Computed values

a-InGaZnO4 with OH coverage of 6.9 nm⁻², C atom (bonded to 3 H and N; one of 8 alike) of intact adsorbed Hf(NMe2)4, coverage 0.86 per nm² by PBEsol ΔSCF on r²SCAN+rVV10 geometries (remark: its lab check passed, but had no case like this; one small patch, and a learned potential made the glass; the surface is metastable, as it has a lower form) → core-level C 1s binding energy (from the vacuum level of the adsorbate-free surface, calibrated to one measured line) 290.37 eV
monoclinic HfO2 in P2_1/c, No. 14, Si–vacancy complex (Si_Hf–v_Hf), in the lowest form on its migration path by DFT (PBEsol) (remark: a rival form or path lies close; not checked against measurements) → lowest principal value of the elastic dipole (positive if it expands the crystal) (charge -4, Fermi level at the valence band top) 5.2 eV, middle principal value of the elastic dipole (positive if it expands the crystal) (charge -4, Fermi level at the valence band top) 10.5 eV, highest principal value of the elastic dipole (positive if it expands the crystal) (charge -4, Fermi level at the valence band top) 25.3 eV
amorphous SiO2 surface at a coverage of 4.1 Si-CH3 groups per nm², N atom (in a molecule with no bond to the surface; bonded to 2 C and Hf; one of 4 alike) of intact adsorbed Hf(NEtMe)4, coverage 0.69 per nm² by PBEsol ΔSCF on r²SCAN+rVV10 geometries (remark: its lab check passed, but had no case like this; one small patch, and a learned potential made the glass) → core-level N 1s binding energy (from the vacuum level of the adsorbate-free surface, calibrated to one measured line) 402.23 eV
NiAl(110)/SiO2(0001) coincidence interface (α-quartz, O-terminated), S on Al site, substituting for Al 0.7 Å from the interface plane, one solute atom per 1.74 nm², matched at 15:8 surface cells, rotated by 30°, SiO2 strained by 2.9% and 0.8% by DFT (r2SCAN) (remark: not checked against measurements; an idealized interface, with no sites tried inside the SiO2; the partner has distorted; a lower, rearranged form isn't counted; the solute relaxes over 1 Å off that site) → segregation energy from a substitutional site in bulk NiAl (negative if bound) -2.50 eV
reaction MoCp2* + O* → Mo(Cp)* + cyclo[CH(O)CHCHCHCH]* on Mo(111) by harmonic transition-state theory on optB88-vdW//rev-vdW-DF2 (remark: the same calculation in rev-vdW-DF2 missed its lab check on barriers; only an estimate, as no saddle converged) → log10 of the forward rate constant in s⁻¹ (200 °C, per site at unit coverages) -9.4, log10 of the forward rate constant in s⁻¹ (300 °C, per site at unit coverages) -5.6, log10 of the forward rate constant in s⁻¹ (400 °C, per site at unit coverages) -2.8, log10 of the backward rate constant in s⁻¹ (300 °C, per site at unit coverages) 1.2
a-Al2O3 with OH coverage of 7.2 nm⁻², F atom (in C2F3O2; bonded to C; one of 3 alike) of reacted CF3COOH (split into C2F3O2 (on Al) and H (on O)), coverage 0.90 per nm² by r²SCAN on r²SCAN+rVV10 geometries (remark: one small patch, and a learned potential made the glass; the surface is metastable, as it has a lower form; other products may be lower) → Bader charge of F (ground state) -0.66 e, Bader charge of F (with the core hole, counting its charge) 0.08 e, adsorbate's gain of Bader electrons with the core hole (which overstates the charge transfer) 0.06
bare Ru(0001) slab, reaction Ru(EtCp)2 → C14H17Ru* + H* (by C-H scission; Ru(EtCp)2 = bis(ethylcyclopentadienyl)ruthenium) at a full inhibitor layer of (dimethylamino)trimethylsilane (bound by SiMe3(NMe2) → SiC5H14N* + ½ H2; 1.9 per nm²), less one molecule per cell,, 1.57 nm² cell by optB88-vdW//r²SCAN+rVV10 (remark: not checked against measurements; an unconfirmed saddle) → transition-state energy (relative to the separated reactants) -0.91 eV, shift of the transition-state energy by the inhibitor (inhibited less uninhibited surface, each at its best site) 0.77 eV
H-capped silicon (100)-(2×1) surface, one H on each atom of the dimers, reaction Si-H* + Hf(NEtMe)4 → Si-Hf(NEtMe)3* + HNEtMe (Hf(NEtMe)4 = tetrakis(ethylmethylamido)hafnium), 1.18 nm² cell by r²SCAN+rVV10 (remark: this method missed its lab check on barriers; crowded by its periodic images) → activation barrier (from the adsorbed state) 0.56 eV, transition-state energy (relative to the separated reactants) -0.24 eV
hydroxylated monoclinic ZrO2(-111) surface (4.5 bridging OH/nm²), C atom (in C7H12HfNO; bonded to H, 2 C and Hf; one of 5 alike) of the adsorbed product of the step O-Hf(C5H5)(NMe2)2* + H2O → O-Hf(C5H5)(NMe2)(OH)* + HNMe2 (earlier: HfCp(NMe2)3 binds at O-H and loses NMe2 as HNMe2), coverage 0.75 per nm² by r²SCAN ΔSCF on r²SCAN+rVV10 geometries (remark: not checked against measurements; the product may have lower forms) → core-level C 1s binding-energy shift (relative to C bonded to H, 2 C and Hf in gaseous HfCp(NMe2)3) -0.37 eV, initial-state part of the C 1s shift (relative to C bonded to H, 2 C and Hf in gaseous HfCp(NMe2)3) 0.43 eV, final-state (screening) part of the C 1s shift (relative to C bonded to H, 2 C and Hf in gaseous HfCp(NMe2)3) -0.80 eV